First-principles data

Within r²SCAN+rVV10, P-3m1 Ni2In3(0001) on Pnma BaSi2O5(100) is found to have a smallest cross-interface atomic separation of 2.29 Å and an interface dipole of 2.43 eV.
P-3m1 Ni2In3(10-10) on P4/nmm BiOCl(001) was studied in r²SCAN+rVV10, where its smallest cross-interface atomic separation equals 2.54 Å and its interface dipole equals -0.228 eV.
the Fd-3m C(100)/I4/mcm AgAuF<sub>4</sub>(100) interface was studied in r²SCAN+rVV10, where its smallest cross-interface atomic separation equals 1.36 Å.
Within r²SCAN+rVV10, the P6<sub>3</sub>/mmc MnAs(10-10)/Pn-3m Ag<sub>2</sub>O(110) interface is found to have a smallest cross-interface atomic separation of 1.81 Å and an interface dipole of 0.305 eV.
Within r²SCAN+rVV10, the Fm-3m TiN(100)/Pn-3m Ag<sub>2</sub>O(100) interface is found to have a smallest cross-interface atomic separation of 1.73 Å.
Within r²SCAN+rVV10, P63/mmc Ru(0001) on R-3m RbNdS2(10-14) is found to have a smallest cross-interface atomic separation of 2.47 Å and an interface dipole of 2.64 eV.
Within r²SCAN+rVV10, the Fm-3m Al(100)/F-43m AlP(100) interface, coincidence cell 2 is found to have a smallest cross-interface atomic separation of 2.50 Å and an interface dipole of -0.383 eV.
Within r²SCAN+rVV10, the Fm-3m Au(100)/P6<sub>3</sub>mc CdSe(10-10) interface, coincidence cell 4 is found to have a smallest cross-interface atomic separation of 2.56 Å and an interface dipole of 0.125 eV.
Within r²SCAN+rVV10, the P4/mcc NbTe<sub>4</sub>(100)/F-43m GaN(110) interface is found to have a smallest cross-interface atomic separation of 2.14 Å and an interface dipole of -0.425 eV.
Within r²SCAN+rVV10, the Fm-3m Al(111)/Cc Cu<sub>2</sub>SiS<sub>3</sub>(010) interface is found to have a smallest cross-interface atomic separation of 2.39 Å and an interface dipole of -0.893 eV.
Within r²SCAN+rVV10, the Fm-3m Ca(100)/I4/mmm Ba<sub>2</sub>SnO<sub>4</sub>(001) interface is found to have a smallest cross-interface atomic separation of 2.25 Å and an interface dipole of 2.31 eV.
the Fm-3m Ag(100)/P-1 Nb<sub>2</sub>Se<sub>9</sub>(001) interface was studied in r²SCAN+rVV10, where its smallest cross-interface atomic separation equals 2.60 Å and its interface dipole equals -1.12 eV.
Within r²SCAN+rVV10, the Fd-3m SrPd<sub>2</sub>(111)/Pn-3m SiC<sub>2</sub>N<sub>4</sub>(111) interface is found to have a smallest cross-interface atomic separation of 2.43 Å.
Within r²SCAN+rVV10, the Fd-3m Ti<sub>2</sub>C(100)/P4/nmm BiOI(001) interface is found to have a smallest cross-interface atomic separation of 2.95 Å and an interface dipole of -0.498 eV.
P63/mmc Ti2AlN(0001) on Fddd Ag2SeO4(001) was studied in r²SCAN+rVV10, where its smallest cross-interface atomic separation equals 1.95 Å and its interface dipole equals -0.366 eV.
I4/mcm CoSn2(100) on I-42d CuAlSe2(101) was studied in r²SCAN+rVV10, where its smallest cross-interface atomic separation equals 2.49 Å and its interface dipole equals -0.242 eV.
Fm-3m CoSi2(111) on R-3c CaCO3(0001) was studied in r²SCAN+rVV10, where its smallest cross-interface atomic separation equals 1.82 Å and its interface dipole equals 1.65 eV.
the R-3m Y<sub>2</sub>C(10-14)/P6<sub>3</sub>mc InN(10-10) interface, coincidence cell 3 was studied in r²SCAN+rVV10, where its smallest cross-interface atomic separation equals 2.30 Å and its interface dipole equals -1.27 eV.
the Fm-3m ScS(100)/P-4m2 Ga<sub>2</sub>AsP(001) [zincblende (100)] interface was studied in r²SCAN+rVV10, where its smallest cross-interface atomic separation equals 2.65 Å and its interface dipole equals -1.79 eV.
Within r²SCAN+rVV10, the Pm-3m FeCo(110)/Pnnm OsSb<sub>2</sub>(010) interface is found to have a smallest cross-interface atomic separation of 2.43 Å and an interface dipole of 0.347 eV.
the Pnma Ir<sub>2</sub>Si(010)/P-1 HfZrO<sub>4</sub>(001) [baddeleyite (001)] interface, coincidence cell 2 was studied in r²SCAN+rVV10, where its smallest cross-interface atomic separation equals 1.71 Å and its interface dipole equals 0.722 eV.
P4/nmm TaMoN(001) on F-43m BeS(100) was studied in r²SCAN+rVV10, where its smallest cross-interface atomic separation equals 1.63 Å and its interface dipole equals -1.20 eV.
I41/amd Sn(110) on R-3m Ba2NF(10-14) was studied in r²SCAN+rVV10, where its smallest cross-interface atomic separation equals 2.15 Å and its interface dipole equals 3.02 eV.
Within r²SCAN+rVV10, the Fm-3m Au(110)/I4/mcm BaTe<sub>2</sub>(112) interface is found to have a smallest cross-interface atomic separation of 2.72 Å and an interface dipole of 1.33 eV.
Within r²SCAN+rVV10, the Fm-3m Ir(111)/P-3m1 BaMg<sub>2</sub>Sb<sub>2</sub>(0001) interface is found to have a smallest cross-interface atomic separation of 2.66 Å and an interface dipole of 2.32 eV.
the Fd-3m Ge(100)/I-42d CaGeN<sub>2</sub>(001) interface was studied in r²SCAN+rVV10, where its smallest cross-interface atomic separation equals 1.83 Å.
Within r²SCAN+rVV10, the P6<sub>3</sub>/mmc Zr(0001)/F-43m InSb(111)A interface is found to have a smallest cross-interface atomic separation of 2.94 Å.
Within r²SCAN+rVV10, the Fm-3m Al(111)/P6<sub>3</sub>/mmc GaSe(0001) interface is found to have a smallest cross-interface atomic separation of 3.26 Å and an interface dipole of -0.0248 eV.
Fm-3m LaH2(111) on R-3m KNdTe2(10-11), fit 4 was studied in r²SCAN+rVV10, where its smallest cross-interface atomic separation equals 2.31 Å and its interface dipole equals -0.273 eV.
the I4/mmm MoSi<sub>2</sub>(110)/P6<sub>3</sub>/mmc WSe<sub>2</sub>(0001) interface was studied in r²SCAN+rVV10, where its smallest cross-interface atomic separation equals 2.85 Å and its interface dipole equals 0.0437 eV.
the Pm-3n Nb<sub>3</sub>Ge(111)/P6<sub>3</sub>/m Si<sub>3</sub>N<sub>4</sub>(0001) interface was studied in r²SCAN+rVV10, where its smallest cross-interface atomic separation equals 1.97 Å and its interface dipole equals -1.48 eV.
the Fm-3m KF(100)/Fd-3m Si(100) interface, coincidence cell 3 was studied in r²SCAN+rVV10, where its smallest cross-interface atomic separation equals 1.71 Å and its interface dipole equals -2.35 eV.